DFT results

At the DFT-PBEsol level, Ti-doped t-Hf0.75Zr0.25O2 (P42/nmc, 6.25% Ti on cation sites) (stress-free, one quasi-random Hf23Zr7Ti2O64 cell) (remark: not checked against measurements) shows a shortest edge of the pseudocubic cell of 5.050 Å, a middle edge of the pseudocubic cell of 5.050 Å and a longest edge of the pseudocubic cell of 5.181 Å.

At the LAK on r2SCAN geometries level, an In atom (with a share of the trapped electrons; neighbours O at 2.12, 2.15 and 2.20 Å; nearest metal Zn at 2.60 Å; 1.27 Å from the defect) at an O vacancy (charge 0; the missing O was bonded to 1 In and 2 Zn; nearest metals In at 1.3 Å, Zn at 1.7 Å, Zn at 2.7 Å, Zn at 2.8 Å and Zn at 3.2 Å) in amorphous In-Ga-Zn oxide (In:Ga:Zn = 5:1:6) (remark: such values missed their lab check, which had only other elements; a learned potential made the glass; includes a lasting rearrangement of the glass) shows a quadrupole coupling C_Q of ¹¹⁵In of -321 MHz and a field-gradient asymmetry η of 0.41.

According to HSE06 on r2SCAN geometries, an O atom (bonded to 1 In and 2 Ga at 1.82 to 2.20 Å) in amorphous In-Ga-Zn-O (In:Ga:Zn = 4:1:1) (defect-free, quenched sample 6) (remark: such values missed their lab check; a learned potential made the glass) has a quadrupole coupling C_Q of ¹⁷O of 6.04 MHz.

At the DFT (r2SCAN) level, an O atom (neighbours Ga at 1.84 Å (which has 4 O), Zn at 1.87 Å (3 O), Zn at 1.90 Å (3 O); 3.25 Å from the defect) at an O vacancy with one H 2.5 Å away (charge -1; as H on metal; the missing O was bonded to 1 In and 2 Zn; the metals nearest to the vacant site are Zn at 1.2 Å, In at 1.9 Å, Zn at 2.8 Å, Ga at 3.1 Å and Ga at 3.4 Å) in low-density amorphous InGaZnO4 (5.24 g/cm³) (remark: not checked against measurements; a learned potential made the glass; metals trap two of the electrons, and in HSE06 such forms are almost never as stable as charge +1; without the cell's charged background, about 0.2 eV higher per unit of positive charge; with the core hole its sign may differ) shows an initial-state O 1s binding-energy shift (relative to its element's mean in the defect-free film) of 0.63 eV and an initial-state O 1s binding-energy shift (relative to the same atom without the defect) of 0.58 eV.

At the hybrid DFT (HSE06) level, the complex formed by lanthanum at the hafnium position and yttrium at the zirconium position in ordered Hf0.5Zr0.5O2 (Pc, no. 7) (polar orthorhombic phase, Hf and Zr in alternate (001) planes, charge -1, spin 1/2, about C1 symmetry, nucleus: La with 8 O at 2.22 to 3.07 Å, part of the defect, 4.71 Å from the atom with the most spin) (remark: this charge is never the stable one; the defect's images may have set the spin's place) shows a net spin on the atom (in its Voronoi cell) of 0.009 electrons, a net s spin on the atom (in its PAW sphere) of 0.001 electrons, a net p spin on the atom (in its PAW sphere) of 0.007 electrons, a net d spin on the atom (in its PAW sphere) of -0.001 electrons and a net f spin on the atom (in its PAW sphere) of 0.002 electrons.

At the DFT (r2SCAN) level, Si-site Sb at the commensurate tetragonal WSi2(110)/TiN(111) heterointerface, N-terminated on the TiN side (one solute atom per 0.71 nm², matched at 4:9 surface cells, rotated by 0.2°, TiN strained by 1.2% and 0.4%) (remark: not checked against measurements; an idealized interface, with no sites tried inside the TiN; the fracture surfaces are metastable) shows a free-surface segregation energy from a substitutional site in bulk WSi2 (negative if bound) (solute on the WSi2 fracture surface) of -3.83 eV.

According to hybrid DFT (HSE06), an N vacancy with added H near the Al2O3/GaN(0001) interface (1.5 Å into the GaN from interface 1, the Ga face, (0001), of GaN against Al2O3) (remark: one site in one model; one charge is only metastable; includes a wider rearrangement of the stack; its depth differs with its charge; this method missed its lab check) has a transition level above valence band of GaN (0/-1) of 3.51 eV, a transition level above valence band of GaN (0/-2) of 3.47 eV and a transition level above valence band of GaN (-1/-2) of 3.43 eV.

According to DFT-PBEsol, the step along [1-12] on the (110) surface of Cu (Fm-3m) (unreconstructed, one layer high) (remark: not checked against measurements; not resolved from the numerical error) has a step-step repulsion coefficient A (in an energy per length of A/w² for terraces of width w) of -18 meV Å.

According to rev-vdW-DF2, AlH2(ads) → AlH(ads) + H(ads) on Al/Cu-terminated θ-CuAl2(101) has a Al-H distance in the transition state (breaking bond) of 2.24 Å, a magnitude of the transition state's imaginary frequency (rigid slab) of 605 cm-1, a net Bader charge on the adsorbate in the transition state of -0.22 e and a zero-point correction to the forward barrier of -0.06 eV.

At the transition-state theory on PBEsol level, one adsorbed Al atom at a B-type step (triangular microfacet) of Al(111) with an alternating Al–Ti step edge (remark: the same calculation in r2SCAN+rVV10 missed its lab check on barriers; the added element's arrangement is assumed; the prefactor is assumed, and may be tenfold off) shows a rate per path of hopping along the step's foot (25 °C) of 1.8e+06 s⁻¹, a rate per path of hopping along the step's foot (100 °C) of 3.1e+07 s⁻¹, a rate per path of hopping along the step's foot (250 °C) of 8.3e+08 s⁻¹ and a rate per path of hopping along the step's foot (400 °C) of 5.1e+09 s⁻¹.

At the hybrid DFT (HSE06) level, V_Si near the interface of SiO2 on the 4H polytype of SiC, (1-100) face (2.8 Å into the 4H-SiC from interface 1, at a site bonded to 4 C) (remark: one site in one model; one charge is only metastable; this method missed its lab check) shows a vertical level above valence band of 4H-SiC (charge -3 to -4) of 3.96 eV, a relaxation energy after the vertical transition (charge -3 to -4) of 0.44 eV, a vertical level above valence band of 4H-SiC (charge -4 to -3) of 3.09 eV, a relaxation energy after the vertical transition (charge -4 to -3) of 0.42 eV and a mass-weighted displacement ΔQ between the charge states (-3/-4) of 0.9 amu^½ Å.

According to DFT (r2SCAN), arsenic at the oxygen position in monoclinic ZrO2 (on the O site with 3 Zr neighbours at a mean 2.09 Å, net spin 1 μB at charge +6 and 0 μB at charge +5, in a metastable form at charge +6) (remark: it has rearranged away from the named sites; one charge is never the lowest (negative U); an unsure charge correction; one charge would lose its carrier to a band; the host itself traps this carrier about as well; this method missed its lab check) has a transition level above valence band (+6/+5) of -0.65 eV and a transition level below conduction band (+6/+5) of 4.80 eV.

At the DFT (r2SCAN) level, an O vacancy with added S near the interface of amorphous La2O3 on amorphous SiO2 (1.8 Å into the amorphous La2O3 from interface 1) (remark: one site in one model; one charge is only metastable; the glass itself may hold the carrier; includes a wider rearrangement of the stack; its depth differs with its charge; a broken-symmetry spin state; the same calculation in HSE06 missed its lab check) shows a transition level above valence band of amorphous La2O3 (-1/-2) of 3.81 eV.

At the r2SCAN+rVV10 level, a freestanding (110)-oriented cubic fluorite CeO2 (Fm-3m) film 8 cation layers thick (with 2 NH3 taken up on each face per 42 Å² cell) (remark: not checked against measurements; sensitive to the arrangement of H; the k-mesh can miss a band edge) shows an ionisation energy (mean of both faces) of 4.20 eV, an electron affinity (mean of both faces) of 2.26 eV and a theoretical band gap (counting any surface states) of 1.9 eV.

At the HSE06-D3(BJ)//r2SCAN+rVV10 level, the ligand transfer Cl* + Zn(C2H5)2 → C2H5* + ZnCl(C2H5), which hands C2H5 to a top Mg atom (originally bonded to 5 Cl) on MgCl2 (10-14) (1.56 nm² cell) (remark: r2SCAN+rVV10 missed its lab check on barriers; a lower path may exist; the saddle may be that of another motion) shows an activation barrier (from the adsorbed state) of 1.60 eV, a transition-state energy (relative to the separated reactants) of 0.86 eV and a reverse barrier (from the adsorbed products) of 0.43 eV.

According to RPBE//rev-vdW-DF2, the reaction HCOOH* → COOH* + H* on Mo(110) precovered with 2.3 (EtCp) per nm² (1.75 nm² cell) (remark: the barrier may be far too high, as the path may not begin at the reactant's lowest pose) has an activation barrier from the adsorbed reactant of 0.68 eV and a reverse activation barrier from the separately adsorbed products of 0.62 eV.

According to HSE06 on r2SCAN+rVV10 geometries, polar orthorhombic (Pca21) HfO2 with Gd on 6.25% of the cation sites and compensating vacancies on 1.56% of the O sites ((111) film at +3% biaxial strain, one quasi-random Hf30Gd2O63 cell, uniform polarization reversal through the tetragonal structure) (remark: not checked against measurements; the tetragonal structure is no minimum here, so the path may pass by others) has a switching barrier of 35.6 meV per formula unit.

At the PBEsol ΔSCF on HSE06 geometries level, an O atom (bonded to 4 Hf at 2.08 to 2.42 Å; 2.1 Å from the defect's centre; 5.3 Å into the monoclinic HfO2 from the interface) at an O vacancy (charge +2; 5.9 Å into the monoclinic HfO2 from the interface) in a stack of interface model of monoclinic HfO2(001) on a-SiO2 (remark: atoms' shifts narrowly missed their lab check; one small model of the interface) shows a core-level O 1s binding-energy shift (relative to the same atom without the defect) of 0.78 eV, an initial-state part of the O 1s shift (relative to the same atom without the defect) of 0.86 eV and a final-state (screening) part of the O 1s shift (relative to the same atom without the defect) of -0.08 eV.

According to r2SCAN ΔSCF, an O atom (neighbours Ga at 1.88 Å (which has 4 O), Zn at 2.06 Å (4 O), Zn at 2.12 Å (5 O), In at 2.25 Å (6 O)) in amorphous In-Ga-Zn-O (In:Ga:Zn = 5:1:3) (defect-free, quenched sample 6) (remark: not checked against measurements; a learned potential made the glass) has a core-level O 1s binding-energy shift (relative to its element's mean in the defect-free film) of 0.31 eV.

At the DFT (r2SCAN) level, iron at the nitrogen position in Mo2N (I4_1/amd, no. 141) shows a Bader charge of Fe of -0.66 e, a magnetic moment of Fe of 0.69 μB, a relaxation volume of 10.4 Å³ and a shortest Fe-Mo distance of 2.15 Å.

At the DFT (r2SCAN) level, hydrogen interstitial (H_i) in amorphous In-Mg oxide with In:Mg = 5:1 (charge +1, as a hydroxyl whose O is bonded to In at 2.19 Å, In at 2.22 Å, In at 2.26 Å, with the next O 1.77 Å from H) (remark: a learned potential made the glass; this method's wavenumbers just missed their lab check) shows a harmonic O-H stretch wavenumber of 3337 cm-1, a O-H bond length of 0.985 Å and a Bader charge of H of 0.62 e.

At the HSE06 on r2SCAN geometries level, the C knock-on in SiC (P6_3mc, no. 186) (4H polytype, on one of the polytype's inequivalent sites, bonded to 4 Si, 192-atom cell at 0 K, kicked about 3° off the line of one of its bonds, away from that neighbour, 68° from pointing at a bonded neighbour, 112° from the c axis, on a line that passes 1.6 Å from the Si atom 3.2 Å ahead, one trajectory after a recoil of 22.6 eV) (remark: not checked against measurements) shows an energy stored in the relaxed damage of 11.86 eV.

At the ωB97M-V/SMD//B3LYP-D4 with 12 explicit outer waters level, the formation of [Ag(C2H7NO)2]⁺ from [Ag(C2H7NO)(H2O)]⁺ and C2H7NO in aqueous solution with release of H2O (ligand, in any protonation state: ethanolamine) (remark: this method missed its lab check; the method's mean absolute error on like measurements is 2.5 log units) shows a log10 of the binding constant at 25 °C of 3.9 and a standard Gibbs energy of reaction at 25 °C of -22.2 kJ/mol.

At the rev-vdW-DF2 level, an adlayer of Al(CH3) on the Al termination of NiAl(100) (1.0 nm² cell) shows a work function (1.0 per nm²) of 4.42 eV, a mean Bader charge per adsorbate (1.0 per nm²) of 0.27 e, a work function (2.0 per nm²) of 4.54 eV, a mean Bader charge per adsorbate (2.0 per nm²) of 0.23 e, a work function (4.0 per nm²) of 4.55 eV and a mean Bader charge per adsorbate (4.0 per nm²) of 0.08 e.

At the DFT (LDA) level, P42/nmc-phase ZrO2 whose cation sites are 6.25% Lu and whose O sites are 1.56% vacant, the vacancies compensating the dopant (clamped to the polar phase's (111) plane at +2% biaxial strain, in its own lowest orientation, one quasi-random Zr30Lu2O63 cell) (remark: the same calculation in r2SCAN+rVV10 missed its lab check) shows an energy relative to the polar Pca21 film of -12.5 meV per formula unit.

According to optB88-vdW//rev-vdW-DF2, the reaction HfI* → Hf* + I* on Hf/N-terminated HfN(100) (remark: the same calculation in rev-vdW-DF2 missed its lab check; the top lies below the separated reactants or products) has an activation barrier from the adsorbed reactant of 0.43 eV.

At the HSE06 on r2SCAN+rVV10 geometries level, (Si, Sn) co-doped monoclinic HfO2 (P21/c) with 6.25% Si and 6.25% Sn on the cation sites (stress-free, one quasi-random Hf28Si2Sn2O64 cell) (remark: not checked against measurements; the polar phase is strongly distorted) shows a highest filled level relative to the polar Pca21 phase's (aligned at the anions) of 0.02 eV and a lowest empty level relative to the polar Pca21 phase's (aligned at the anions) of -0.23 eV.

At the hybrid DFT (HSE06) level, interstitial O near the interface of HfO2 on Ge(001) (5.9 Å into the amorphous HfO2 from interface 1, the upper (001) face of Ge against HfO2, bonded to 3 Hf + 1 O at charge 0, bonded to 3 Hf at charge -2) (remark: one site in one model) shows a net spin moment (charge state 0) of 0.00 μB, a length of the O atom's shortest bond, to O (charge state 0) of 1.416 Å and an intrinsic atomic orbital (IAO) charge of the O atom (charge state 0) of -0.39 e.

At the DFT (r2SCAN) level, InAlP2 (P-4m2) with Si on 12.5% of the In sites (1.4×10²¹ cm⁻³) (ordered alloy, periodic array of neutral dopants, at the undoped r2SCAN lattice) (remark: not checked against measurements) shows a change from spin-orbit coupling in the Fermi level's depth in the band (undoped host with as many electrons in rigid bands) of 0.023 eV.

According to hybrid DFT (HSE06), the complex formed by lithium at the gallium position and a lithium interstitial defect in wurtzite GaN (P6_3mc, no. 186) (in its lowest form at each charge) (remark: not checked against measurements) has a relaxation volume (charge -1, Fermi level at the valence band top) of 3.9 Å³, a relaxation volume (charge -1, Fermi level at the conduction band bottom) of -2.2 Å³, a slope of the formation energy with tensile biaxial strain in the (001) plane (charge -1, Fermi level at the valence band top) of -81 meV/%, a slope of the formation energy with tensile strain under uniaxial stress along [100] (charge -1, Fermi level at the valence band top, minimum over orientations) of -37 meV/% and a slope of the formation energy with tensile strain under uniaxial stress along [100] (charge -1, Fermi level at the valence band top, maximum over orientations) of -8 meV/%.

According to DFT-PBEsol, the band of the twist of NH2 bonded to two Hf (mixed with the wag of NH2 bonded to two Hf; one mode per cell) at the reacting site after the step N-H* + HfCl4 → N-HfCl3* + HCl on aminated monoclinic HfO2(001), with 3.8 bridging NH2 and 3.8 bridging OH per nm² (1.1 nm² cell) (remark: such values missed their lab check in r2SCAN+rVV10; the product may have lower forms) has a harmonic wavenumber of 685 cm-1.

At the DFT (r2SCAN) level, an O atom (bonded to 3 In; 3.87 Å from the defect) at an O vacancy (charge +2; the missing O was bonded to 1 In and 2 Ga; nearest metals Ga at 2.6 Å, In at 2.7 Å, In at 2.9 Å, Ga at 2.9 Å and Ga at 3.5 Å) in amorphous In-Ga oxide (In:Ga = 2:1) (remark: not checked against measurements; a learned potential made the glass; includes a lasting rearrangement of the glass; without the cell's charged background, about 0.2 eV higher per unit of positive charge; with the core hole its sign may differ) shows an initial-state O 1s binding-energy shift (relative to its element's mean in the defect-free film) of 0.10 eV and an initial-state O 1s binding-energy shift (relative to the same atom without the defect) of -0.08 eV.